{"compound": "ZrPt2Ag", "space_group": "I4/mmm, no. 139", "method": "r2SCAN", "shortest Pt–Ag distance [Å]": 2.86, "shortest Zr–Pt distance [Å]": 2.86}
{"compound": "Pd2As2O7", "space_group": "C2/c, no. 15", "method": "r2SCAN", "shortest As–O distance [Å]": 1.66, "shortest Pd–O distance [Å]": 2.00}
{"compound": "Cs2NaCuCl6", "space_group": "Fm-3m, no. 225", "method": "r2SCAN+rVV10", "shortest Cu–Cl distance [Å]": 2.36, "shortest Na–Cl distance [Å]": 2.74, "shortest Cs–Cl distance [Å]": 3.61}
{"compound": "HfVCo", "space_group": "Amm2, no. 38", "method": "r2SCAN", "shortest V–Co distance [Å]": 2.40, "shortest Hf–Co distance [Å]": 2.81, "Hf–Hf nearest-neighbor distance [Å]": 2.86}
{"compound": "KYCu2As2", "space_group": "P-3m1, no. 164", "method": "r2SCAN", "shortest Cu–As distance [Å]": 2.39, "shortest Y–As distance [Å]": 3.02, "shortest K–Cu distance [Å]": 3.48}
{"compound": "LiAcNH", "space_group": "P4/nmm, no. 129", "method": "r2SCAN", "shortest Li–N distance [Å]": 2.03, "shortest Li–H distance [Å]": 2.06, "shortest Ac–N distance [Å]": 2.47}
{"compound": "BiCd2SbO6", "space_group": "R3, no. 146", "method": "r2SCAN", "shortest Sb–O distance [Å]": 1.98, "shortest Cd–O distance [Å]": 2.23, "shortest Bi–O distance [Å]": 2.26}
{"compound": "Rb3AgSe4", "space_group": "Immm, no. 71", "method": "r2SCAN+rVV10", "Se–Se nearest-neighbor distance [Å]": 2.44, "shortest Ag–Se distance [Å]": 2.70, "shortest Rb–Se distance [Å]": 3.42}
{"compound": "HfAt2O7", "space_group": "Cmcm", "method": "r2SCAN", "shortest At–O distance [Å]": 1.96, "shortest Hf–O distance [Å]": 2.01}
{"compound": "Mn3Fe2O8", "space_group": "Pmn21", "method": "r2SCAN+U", "shortest Mn–O distance [Å]": 1.88, "shortest Fe–O distance [Å]": 1.90}
{"compound": "BaAu10Al2", "space_group": "Fmmm, no. 69", "method": "r2SCAN", "shortest Au–Al distance [Å]": 2.66, "Au–Au nearest-neighbor distance [Å]": 2.75, "shortest Ba–Au distance [Å]": 3.27}
{"compound": "La3CoGe", "space_group": "P21/m", "method": "r2SCAN", "shortest La–Co distance [Å]": 2.35, "shortest Co–Ge distance [Å]": 2.56}